Simulation summary

Formula, Space group, Case, Method, Result, lab value
HfRhNiCu, "Pmmm, orthorhombic", -, DFT (LDA), density of states within about 0.2 eV of the Fermi level 0.301 states/eV per atom; mean Fermi velocity 2.871 10⁵ m/s, -
TiGe2, I4/mmm, on the lattice of WGe2, DFT (LDA), density of states within about 0.2 eV of the Fermi level 0.862 states/eV per atom; mean Fermi velocity 4.319 10⁵ m/s, -
PdCu, "P-6m2, hexagonal", -, DFT-HSE06, density of states within about 0.2 eV of the Fermi level 0.332 states/eV per atom; mean Fermi velocity 8.051 10⁵ m/s, -
SrAgSn3, "I4mm, tetragonal", -, DFT-HSE06, density of states within about 0.2 eV of the Fermi level 0.268 states/eV per atom, -
VNi2, Immm, on the lattice of MoNi2, AM05, density of states within about 0.2 eV of the Fermi level 0.979 states/eV per atom; mean Fermi velocity 3.119 10⁵ m/s, -
BaMg2Zn2, C2/m, -, DFT-PBEsol, "density of states within about 0.2 eV of the Fermi level 0.694 states/eV per atom; Drude plasma energy (mean over directions) 4.343 eV; resistivity times mean free path, ρλ (mean over directions) 14.37 10⁻¹⁶ Ω m²", -
ZnMoN2, P63mc, +3% biaxial strain in the (10-10) plane, DFT-PBEsol, "density of states within about 0.2 eV of the Fermi level 0.057 states/eV per atom; energy relative to the unstrained cell 31.59 meV/atom; mean in-plane stress, positive in tension 15.29 GPa", -
Cu3Sn, "I4/mmm, tetragonal", -, HSEsol, density of states within about 0.2 eV of the Fermi level 0.175 states/eV per atom; mean Fermi velocity 11.77 10⁵ m/s, -
B19 MoIr, Pmma, +1% biaxial strain in the (001) plane, DFT (LDA), density of states within about 0.2 eV of the Fermi level 0.674 states/eV per atom; mean Fermi velocity 5.749 10⁵ m/s, -
ordered W1.5Mo1.5Ru, "P-4m2, tetragonal", -, DFT-HSE06, density of states within about 0.2 eV of the Fermi level 0.838 states/eV per atom, -
In3NAs2, "P3m1, trigonal", +1% biaxial strain in the (10-10) plane, SCAN, density of states within about 0.2 eV of the Fermi level 0.115 states/eV per atom, -
Sc2RuSn, "P4/mmm, tetragonal", -, optPBE-vdW, density of states within about 0.2 eV of the Fermi level 0.384 states/eV per atom; mean Fermi velocity 4.688 10⁵ m/s, -
RuRh3, "Pmmm, orthorhombic", -, DFT (LDA), density of states within about 0.2 eV of the Fermi level 1.129 states/eV per atom; mean Fermi velocity 4.564 10⁵ m/s, -
VRh, "Pm-3m, cubic", -, optPBE-vdW, density of states within about 0.2 eV of the Fermi level 1.588 states/eV per atom; mean Fermi velocity 2.886 10⁵ m/s; spin polarisation near the Fermi level 53.65 %; largest spin moment on one atom 1.276 μB, -
Sr2CdCu, "R3m, rhombohedral", -, DFT-r2SCAN, "density of states within about 0.2 eV of the Fermi level 0.704 states/eV per atom; mean Fermi velocity 5.029 10⁵ m/s; Drude plasma energy (mean over directions) 4.366 eV; Drude plasma energy (in the basal plane) 4.451 eV; Drude plasma energy (along c) 4.189 eV; resistivity times mean free path, ρλ (mean over directions) 16.65 10⁻¹⁶ Ω m²", -
SrPbP, "P4/nmm, tetragonal", -, DFT-r2SCAN, density of states within about 0.2 eV of the Fermi level 0.257 states/eV per atom, -
TaNbCN, Pmm2, on the lattice of TaWCN, DFT-r2SCAN, "density of states within about 0.2 eV of the Fermi level 0.478 states/eV per atom; mean Fermi velocity 4.095 10⁵ m/s; Drude plasma energy (mean over directions) 4.793 eV; resistivity times mean free path, ρλ (mean over directions) 9.939 10⁻¹⁶ Ω m²", -
ZrTaAlC, "P63mc, hexagonal", on the lattice of TiTaAlC, DFT (LDA), density of states within about 0.2 eV of the Fermi level 0.281 states/eV per atom, -
LiAl3, "Cmmm, orthorhombic", -, SCAN+rVV10, density of states within about 0.2 eV of the Fermi level 0.370 states/eV per atom; mean Fermi velocity 11.10 10⁵ m/s, -
Ti3S3Se2Te, "P3m1, trigonal", -, rVV10, density of states within about 0.2 eV of the Fermi level 0.696 states/eV per atom, -
ZnGa3Y4, "Imm2, orthorhombic", -, DFT-PBEsol, density of states within about 0.2 eV of the Fermi level 0.775 states/eV per atom, -
rhodium monosilicide, "P21/c, monoclinic", -, DFT-r2SCAN, density of states within about 0.2 eV of the Fermi level 0.088 states/eV per atom, -
TaNi, "P4/nmm, tetragonal", -, r2SCAN+SOC, density of states within about 0.2 eV of the Fermi level 0.516 states/eV per atom; mean Fermi velocity 4.592 10⁵ m/s, -
NbRuRhCu, "Pmmm, orthorhombic", on the lattice of NbRuNiCu, SCAN, density of states within about 0.2 eV of the Fermi level 0.842 states/eV per atom; mean Fermi velocity 2.940 10⁵ m/s, -
rhombohedral lanthanum iron oxide, -, -3% uniaxial strain along [0001], optB86b-vdW, density of states within about 0.2 eV of the Fermi level 0.656 states/eV per atom; spin polarisation near the Fermi level -57.18 %; largest spin moment on one atom 2.872 μB, unstrained LaFeO3 (Pnma): ordered moment 4.6 μB (for Fe)
B2 nickel monoaluminide, "Pm-3m, cubic", +1.5% shear strain between [110] and [001], DFT (LDA), density of states within about 0.2 eV of the Fermi level 0.399 states/eV per atom; mean Fermi velocity 7.157 10⁵ m/s; energy relative to the unstrained cell 1.130 meV/atom; shear stress 2.124 GPa, -
BaMg3, "Pmmm, orthorhombic", -, DFT-HSE06, density of states within about 0.2 eV of the Fermi level 0.672 states/eV per atom, -
Pd3Si2, R-3m, "+2.4% biaxial strain in the (0001) plane, other dimensions held", BLYP, density of states within about 0.2 eV of the Fermi level 0.470 states/eV per atom, -
W2TaVC2, "Cm, monoclinic", -, AM05, density of states within about 0.2 eV of the Fermi level 0.594 states/eV per atom, -
nickel digermanide, "Pnnm, orthorhombic", -, DFT-PBEsol, density of states within about 0.2 eV of the Fermi level 0.378 states/eV per atom; shear modulus (Hill average) 59.49 GPa; Young's modulus (Hill average) 153.7 GPa; Poisson's ratio (Hill average) 0.291; longitudinal speed of sound in a polycrystal 5.199 km/s; transverse speed of sound in a polycrystal 2.821 km/s, -
fcc metallic silver, -, +1.5% biaxial strain in the (110) plane, DFT-r2SCAN, "density of states within about 0.2 eV of the Fermi level 0.260 states/eV per atom; mean Fermi velocity 14.66 10⁵ m/s; Drude plasma energy (mean over directions) 9.276 eV; resistivity times mean free path, ρλ (mean over directions) 8.591 10⁻¹⁶ Ω m²; energy relative to the unstrained cell 3.275 meV/atom; mean in-plane stress, positive in tension 2.235 GPa", unstrained Ag (Fm-3m): plasma energy 9 eV
PtPdNi2Si2, "P4mm, tetragonal", -0.8% uniaxial strain along [001], DFT-HSE06, "density of states within about 0.2 eV of the Fermi level 0.100 states/eV per atom; energy relative to the unstrained cell 0.786 meV/atom; uniaxial stress, positive in tension -2.361 GPa", -